Calculated properties

Formula; Case; Method; Remark; Standard Gibbs free energy change at 25 °C [kJ/mol]
aqueous conversion of [Cu(C2H6O7P2)(H2O)]⁻ (distorted T-shaped, singlet, ligand bound by 2 phosphoryl O, protonated at alcohol O and phosphoryl O ×2) to [Cu(C2H6O7P2)(H2O)2]⁻ (tetrahedral, singlet, ligand bound by 2 phosphoryl O, protonated at alcohol O and phosphoryl O ×2); "balanced by liquid water; ligand, in any protonation state: 1-hydroxyethane-1,1-diphosphonate"; PBE0-D3(BJ)/SMD//B3LYP-D4 with no outer waters; not checked against measurements; 6.6
aqueous conversion of [Cd(C2H3O2)(H2O)6]⁺ (pentagonal bipyramidal, singlet, ligand bound by 1 carboxyl O) to [Cd(C2H3O2)(H2O)4]⁺ (octahedral, singlet, ligand bound by 2 carboxyl O); "balanced by liquid water; ligand, in any protonation state: acetate"; ωB97M-V/SMD//B3LYP-D4 with no outer waters; not checked against measurements; -18.1
aqueous conversion of [Ni(C6H6NO6)(H2O)2]⁻ (octahedral, triplet, ligand bound by 1 amine N and 3 carboxyl O) to [Ni(C6H6NO6)(H2O)]⁻ (square pyramidal, triplet, ligand bound by 1 amine N and 3 carboxyl O); "balanced by liquid water; ligand, in any protonation state: nitrilotriacetate"; r²SCAN-D4/SMD//B3LYP-D4 with no outer waters; not checked against measurements; 20.3
aqueous conversion of C4H5O4⁻ (singlet, protonated at carboxyl O) to C4H5O4⁻ (singlet, closed by a hydrogen bond from an acidic OH to another of its oxygens, protonated at carboxyl O); ligand, in any protonation state: succinate; ωB97M-V/SMD//B3LYP-D4 with 12 explicit outer waters and a learned potential's vibrations; "not checked against measurements; unsure by about 10 kJ/mol"; 14.0
aqueous conversion of [Al(C3H2O4)(OH)(H2O)3] (octahedral, singlet, ligand bound by 2 carboxyl O) to [Al(C3H2O4)(OH)(H2O)2] (trigonal bipyramidal, singlet, ligand bound by 2 carboxyl O); "balanced by liquid water; ligand, in any protonation state: malonate"; PBE0-D3(BJ)/SMD//B3LYP-D4 with no outer waters; not checked against measurements; 3.6
aqueous conversion of [Hf(C2H5NO2)(OH)2(H2O)3]²⁺ (distorted pentagonal bipyramidal, singlet, ligand bound by 2 carboxyl O, protonated at amine N) to [Hf(C2H5NO2)(OH)2(H2O)5]²⁺ (dodecahedral, singlet, ligand bound by 1 carboxyl O, protonated at amine N); "balanced by liquid water; ligand, in any protonation state: glycinate"; r²SCAN-D4/SMD//B3LYP-D4 with no outer waters; not checked against measurements; 22.4
aqueous conversion of [NbO(O2)2(OH)]²⁻ (roughly pentagonal pyramidal, singlet, ligand bound by 4 O) to [Nb(O2)2(OH)3]²⁻ (pentagonal bipyramidal, singlet, ligand bound by 4 O); "balanced by liquid water; ligand, in any protonation state: peroxide"; LC-ωPBE-D3(BJ)/SMD//B3LYP-D4 with no outer waters; not checked against measurements; 26.6
aqueous conversion of [Ru(C6H15NO3)(H2O)3]³⁺ (octahedral, doublet, ligand bound by 2 alcohol OH and 1 amine N, protonated at alcohol O and coordinated alcohol O ×2) to [Ru(C6H15NO3)(H2O)4]³⁺ (octahedral, doublet, ligand bound by 1 alcohol OH and 1 amine N, protonated at alcohol O ×2 and coordinated alcohol O); "balanced by liquid water; ligand, in any protonation state: triethanolamine"; LC-ωPBE-D3(BJ)/SMD//B3LYP-D4 with no outer waters; not checked against measurements; 27.3
the aqueous conversion of [WO2(H2PO4)(OH)(H2O)2] (distorted octahedral, singlet, ligand bound by 1 phosphoryl O, protonated at phosphoryl O ×2) to [WO(H2PO4)(OH)3(H2O)] (octahedral, singlet, ligand bound by 1 phosphoryl O, protonated at phosphoryl O ×2); "balanced by liquid water; ligand, in any protonation state: phosphate"; PBE0-D3(BJ)/SMD//B3LYP-D4 with no outer waters; not checked against measurements; 4.6
the aqueous conversion of [Zn(C2O4)2(H2O)]²⁻ (trigonal bipyramidal, singlet, ligand bound by 4 carboxyl O) to [Zn(C2O4)2]²⁻ (tetrahedral, singlet, ligand bound by 4 carboxyl O); "balanced by liquid water; ligand, in any protonation state: oxalate"; LC-ωPBE-D3(BJ)/SMD//B3LYP-D4 with no outer waters; not checked against measurements; 6.1
aqueous conversion of [Fe(C6H4O2)(H2O)4] (octahedral, quintet, ligand bound by 2 phenolic O) to [Fe(C6H4O2)(H2O)3] (trigonal bipyramidal, quintet, ligand bound by 2 phenolic O); "balanced by liquid water; ligand, in any protonation state: catecholate"; LC-ωPBE-D3(BJ)/SMD//B3LYP-D4 with no outer waters; not checked against measurements; -1.7
aqueous conversion of C2H5O7P2³⁻ (singlet, closed by a hydrogen bond from an acidic OH to another of its oxygens, protonated at alcohol O and phosphoryl O) to C2H5O7P2³⁻ (singlet, protonated at alcohol O and phosphoryl O); ligand, in any protonation state: 1-hydroxyethane-1,1-diphosphonate; PBE0-D3(BJ)/SMD//B3LYP-D4 with no outer waters; not checked against measurements; 23.2
the aqueous conversion of [Cr(H2O)6]²⁺ (octahedral, quintet) to [Cr(H2O)5]²⁺ (square pyramidal, quintet); balanced by liquid water; PBE0-D3(BJ)/SMD//B3LYP-D4 with no outer waters; not checked against measurements; 0.2
aqueous conversion of [LaF(OH)(H2O)6]⁺ (dodecahedral, singlet) to [LaF(OH)(H2O)4]⁺ (octahedral, singlet); mass-balanced with liquid-phase water; ωB97M-V/SMD//B3LYP-D4 with 12 explicit outer waters and a learned potential's vibrations; "not checked against measurements; unsure by about 10 kJ/mol"; 43.0
the aqueous conversion of [NbOF2(OH)3]²⁻ (octahedral, singlet) to [NbO2F2(OH)]²⁻ (trigonal bipyramidal, singlet); balanced by liquid water; r²SCAN-D4/SMD//B3LYP-D4 with no outer waters; not checked against measurements; 10.6
aqueous conversion of [Cd(OH)3(H2O)]⁻ (distorted tetrahedral, singlet) to [Cd(OH)3]⁻ (trigonal planar, singlet); mass-balanced with liquid-phase water; LC-ωPBE-D3(BJ)/SMD//B3LYP-D4 with no outer waters; not checked against measurements; -1.0
the aqueous conversion of [SbCl3(H2O)] (seesaw, singlet) to [SbCl3(H2O)2] (square pyramidal, singlet); balanced by liquid water; PBE0-D3(BJ)/SMD//B3LYP-D4 with no outer waters; not checked against measurements; 8.4
the aqueous conversion of [LaCl2(H2O)7]⁺ (capped square antiprismatic, singlet) to [LaCl2(H2O)5]⁺ (capped trigonal prismatic, singlet); balanced by liquid water; r²SCAN-D4/SMD//B3LYP-D4 with no outer waters; not checked against measurements; 8.4
aqueous conversion of C5H2F6O2 (singlet, closed by a hydrogen bond from an acidic OH to another of its oxygens, protonated at carbonyl O) to C5H2F6O2 (singlet, protonated at C); ligand, in any protonation state: hexafluoroacetylacetonate; ωB97M-V/SMD//B3LYP-D4 with no outer waters; not checked against measurements; 6.2
aqueous conversion of [SrF(H2O)7]⁺ (distorted square antiprismatic, singlet) to [SrF(H2O)5]⁺ (octahedral, singlet); mass-balanced with liquid-phase water; ωB97M-V/SMD//B3LYP-D4 with no outer waters; not checked against measurements; 13.0
aqueous conversion of [Ta(O2)(OH)4(H2O)]⁻ (distorted pentagonal bipyramidal, singlet, ligand bound by 2 O) to [Ta(O2)(OH)4]⁻ (trigonal prismatic, singlet, ligand bound by 2 O); "balanced by liquid water; ligand, in any protonation state: peroxide"; PBE0-D3(BJ)/SMD//B3LYP-D4 with no outer waters; not checked against measurements; -9.4
aqueous conversion of [In(CHN4)(H2O)5]²⁺ (octahedral, singlet, ligand bound by 1 ring N) to [In(CHN4)(H2O)6]²⁺ (pentagonal bipyramidal, singlet, ligand bound by 1 ring N); "balanced by liquid water; ligand, in any protonation state: tetrazolate"; r²SCAN-D4/SMD//B3LYP-D4 with no outer waters; not checked against measurements; 7.8
the aqueous conversion of [Co(SO4)(H2O)5]⁺ (octahedral, singlet, ligand bound by 1 sulfuryl O) to [Co(SO4)(H2O)4]⁺ (octahedral, singlet, ligand bound by 2 sulfuryl O); "balanced by liquid water; ligand, in any protonation state: sulfate"; ωB97M-V/SMD//B3LYP-D4 with 12 explicit outer waters and a learned potential's vibrations; "not checked against measurements; unsure by about 10 kJ/mol"; 26.0
the aqueous conversion of [CoF5(H2O)]²⁻ (octahedral, singlet) to [CoF5]²⁻ (trigonal bipyramidal, quintet); balanced by liquid water; LC-ωPBE-D3(BJ)/SMD//B3LYP-D4 with no outer waters; "not checked against measurements; a species may have a lower form"; -35.8
aqueous conversion of [Fe(NH3)3(H2O)3]²⁺ (octahedral, quintet) to [Fe(NH3)3(H2O)3]²⁺ (octahedral, singlet); -; PBE0-D3(BJ)/SMD//B3LYP-D4 with no outer waters; not checked against measurements; 126.0
aqueous conversion of [Hg(SO4)(H2O)5] (octahedral, singlet, ligand bound by 1 sulfuryl O) to [Hg(SO4)(H2O)3] (seesaw, singlet, ligand bound by 1 sulfuryl O); "balanced by liquid water; ligand, in any protonation state: sulfate"; r²SCAN-D4/SMD//B3LYP-D4 with no outer waters; not checked against measurements; 13.0
the aqueous conversion of [WO2(C3H3O4)2(H2O)] (distorted octahedral, singlet, ligand bound by 3 carboxyl O, protonated at carboxyl O ×2) to [WO(C3H2O4)(C3H3O4)(OH)] (octahedral, singlet, ligand bound by 4 carboxyl O, protonated at carboxyl O); "balanced by liquid water; ligand, in any protonation state: malonate"; r²SCAN-D4/SMD//B3LYP-D4 with no outer waters; not checked against measurements; -7.5
aqueous conversion of [Hg(C3H4N2)(OH)(H2O)]⁺ (T-shaped, singlet, ligand bound by 1 ring N, protonated at ring N) to [Hg(C3H4N2)(OH)]⁺ (linear, singlet, ligand bound by 1 ring N, protonated at ring N); "balanced by liquid water; ligand, in any protonation state: pyrazole"; PBE0-D3(BJ)/SMD//B3LYP-D4 with no outer waters; not checked against measurements; -5.9
octahedral-to-trigonal-bipyramidal conversion [GaF2(OH)(H2O)3] → [GaF2(OH)(H2O)2] in water (both S = 0); mass-balanced with liquid-phase water; LC-ωPBE-D3(BJ)/SMD//B3LYP-D4 with no outer waters; not checked against measurements; -14.5
the aqueous conversion of [VF5(H2O)]²⁻ (octahedral, triplet) to [VF5]²⁻ (trigonal bipyramidal, triplet); balanced by liquid water; PBE0-D3(BJ)/SMD//B3LYP-D4 with no outer waters; not checked against measurements; 5.7
aqueous conversion of [Ni(C10H12N2O8)(H2O)]²⁻ (octahedral, triplet, ligand bound by 2 amine N and 3 carboxyl O) to [Ni(C10H12N2O8)]²⁻ (octahedral, triplet, ligand bound by 2 amine N and 4 carboxyl O); "balanced by liquid water; ligand, in any protonation state: ethylenediaminetetraacetate"; PBE0-D3(BJ)/SMD//B3LYP-D4 with no outer waters; "not checked against measurements; a species may have a lower form"; -12.9
aqueous conversion of [Zr(C2H4NO2)2(OH)2(H2O)] (capped octahedral, singlet, ligand bound by 2 amine N and 2 carboxyl O) to [Zr(C2H4NO2)(C2H5NO2)(OH)3] (octahedral, singlet, ligand bound by 1 amine N and 2 carboxyl O, protonated at amine N); "balanced by liquid water; ligand, in any protonation state: glycinate"; PBE0-D3(BJ)/SMD//B3LYP-D4 with no outer waters; not checked against measurements; -1.6